Calculated properties

* surface step MoO₂(CH₃)Cl* + H* → MoO₂Cl* + CH₄* on the (110) face of molybdenum: r2SCAN+rVV10//rev-vdW-DF2 (remark: the same calculation in rev-vdW-DF2 missed its lab check; the saddle is only one stage's, and another may be higher; DFT didn't follow the whole path) activation barrier from the separately adsorbed reactants 1.14 eV
* amorphous SiO2 with 4.1 OH per nm², reaction O-H* + RuO4 → O-RuO3(OH)* at a full inhibitor layer of methanesulfonic acid (bound by MeSO3H + OH* → CH3SO3* + H2O; 3.4 per nm²), less one molecule per cell,, 1.45 nm² cell: HSE06-D3(BJ)//r2SCAN+rVV10 (remark: not checked against measurements; one patch of a glass that a learned potential made; the slab has a lower form) transition-state energy (relative to the separated reactants) 0.99 eV, activation barrier (from the adsorbed state) 1.62 eV, shift of the transition-state energy by the inhibitor (inhibited less uninhibited surface, each at its best site) 0.18 eV, reaction energy (from the separated reactants to the adsorbed products) 0.73 eV
* molecular O₂ interstitial defect in a-InGaZnO₄ cooled at a rate of 3 K ps⁻¹, cavity-adjacent site, triplet η¹-O₂ on In when q = 0, r(In–O) = 2.58 Å, terminal O not metal-coordinated: HSE06 (remark: a learned potential made the glass; not checked against measurements, and a related check on crystals missed; one site in one model) effective correlation energy U 0.30 eV
* thermal ALD of MoSi2 on Si-terminated tetragonal MoSi2(112) from MoF5, then SiH4, then H2, doses: 10 Pa for 2 s then 100 Pa for 10 s then 100 Pa for 10 s, with 5 s purges: a mean-field microkinetic model on r2SCAN+rVV10//rev-vdW-DF2 (worse than guessing on published processes) (remark: this model missed its lab check; growth from the precursor alone may be false; saturation is unsure, as dense layers rebuild the surface; unlimited, CVD-like growth from an endless supply of gas, off the film's composition; the outcome rests on a by-product's vapour pressure, which is very unsure) net Mo growth per cycle (200 °C) 11 atoms/nm², net Si growth per cycle (200 °C) 0.0086 atoms/nm²
* adsorbed CN on Ni/Si-terminated NiSi(111): RPBE//rev-vdW-DF2 (remark: the same calculation in rev-vdW-DF2 missed its lab check) formation energy (against CH4(g), NH3(g) and H2(g)) 2.52 eV
* non-crystalline In–Ga–Zn oxide with [In]:[Ga]:[Zn] = 2:1:1, O atom (bonded to 3 In and 1 Zn; 2.99 Å from the defect) at interstitial H (charge -1; as H on metal; nearest metals Ga at 1.8 Å, In at 2.1 Å, Zn at 2.6 Å, Zn at 2.7 Å and In at 3.0 Å): r2SCAN (remark: not checked against measurements; a learned potential made the glass; usually not the lowest form at this charge; without the cell's charged background, about 0.2 eV higher per unit of positive charge; with the core hole its sign may differ) initial-state O 1s binding-energy shift (relative to its element's mean in the defect-free film) 0.43 eV, initial-state O 1s binding-energy shift (relative to the same atom without the defect) -0.08 eV
* a shorted capacitor of polar (Pca21) Hf0.5Zr0.5O2 (001) between RuAl(110) electrodes, 8 cation planes thick, ordered alloy, CsCl-type RuAl strained to fit the film, abrupt single-domain model, polarization counted from cubic fluorite, polarized from bottom to top, with one O vacancy in the outermost layer at the top interface, one per 79 Å², neutral cell: spin-polarized r2SCAN+rVV10 on geometries relaxed without spin (remark: not checked against measurements) vacancy formation energy (relative to O2 at 0 K, uncorrected) 3.98 eV
* a-Al₂O₃ functionalized with OH at 7.2 groups/nm², O atom (in a molecule with no bond to the surface; bonded to Ru; one of 4 alike) of intact adsorbed RuO4, adsorption density 0.90 nm⁻²: HSE06 ΔSCF on r2SCAN+rVV10 geometries (remark: not checked against measurements; one small patch, and a learned potential made the glass; the surface is metastable, as it has a lower form; less sure, as electrons probably drifted into a level that the hole pulls down; a charge-transfer final state, so the main line may lie higher) core-level O 1s binding-energy shift (relative to O bonded to Ru in gaseous RuO4) -2.38 eV
* AlN(101̄0) fully covered with Al–NH₂ and N–H groups (one adsorbate per top-layer Al or N), band of the scissor of NH2 bonded to Al (4 modes per cell) at the reacting site before the step N-H* + Hf(NMe2)4 → N-Hf(NMe2)3* + HNMe2, in-plane cell area of 0.9 nm²: PBEsol harmonic wavenumber (intensity-weighted mean) 1493 cm-1
* atomic O adsorbed on bare TiN(111), ending in Ti, coverage 1.08 per nm²: vdW-DF2 (remark: the same calculation in r2SCAN+rVV10 missed its lab check) adsorption energy (negative if bound) -8.53 eV, adsorption energy (against half a free O2 molecule) -5.84 eV
* OH overlayer on CoAl(110) with both Al and Co exposed, in-plane cell area 0.91 nm²: optB88-vdW//rev-vdW-DF2 (remark: not checked against measurements; the surface itself rearranges; the program warned about an electronic state) mean formation energy per adsorbate (13.2 per nm², against H2O(g) and H2(g)) -1.00 eV
* aqueous half-reaction [Cu(C2F3O2)(H2O)5]⁺ + e⁻ ⇌ [Cu(C2F3O2)(H2O)3] + 2 H2O, ligand, in any protonation state: trifluoroacetate: ωB97M-V/SMD//B3LYP-D4 with 12 explicit outer waters (remark: the method's mean absolute error on like measurements is 0.19 V) standard reduction potential vs SHE 0.05 V
* a-Si₃N₄ with 4.3 NH₂/nm² and 4.3 NH/nm², F atom (in F3Si; bonded to Si; one of 3 alike) of reacted SiF4 (split into F3Si (on N) and F (on Si)), adsorption density 0.86 nm⁻²: HSE06 ΔSCF on r2SCAN+rVV10 geometries (remark: not checked against measurements; one small patch, and a learned potential made the glass; the surface is metastable, as it has a lower form; other products may be lower) core-level F 1s binding-energy shift (relative to F bonded to Si in gaseous SiF4) -3.40 eV
* a-HfO₂ surface, no adsorbates, etch step *OH + *OH → *O + H2O(g) (H2O forming from OH and a neighbouring OH; once the site has reacted with 2 HF), surface area of 1.19 nm² per cell: rev-vdW-DF2//r2SCAN+rVV10 (remark: not checked against measurements; one patch of a glass that a learned potential made; the initial surface may have a lower form) reaction energy (to the separated products) 1.94 eV, reaction energy (to the adsorbed products, before desorption) 0.96 eV
* gaseous TaF5(NMe3), name: pentafluoro(trimethylamine)tantalum: binary-encounter-Bethe (BEB) theory on Hartree-Fock orbitals with an ωB97M-V threshold (remark: not checked against measurements; Hartree-Fock's electronic state may differ from DFT's) peak total electron-impact ionization cross section 16.8 Å², electron energy at the peak of the ionization cross section 103 eV
* reaction cyclo[CH2CH2CHCHCH]* → CpH* + H* on Si-terminated TiSi(210) (axes b < c < a): r2SCAN+rVV10//rev-vdW-DF2 (remark: the same calculation in rev-vdW-DF2 missed its lab check) activation barrier from the adsorbed reactant 0.72 eV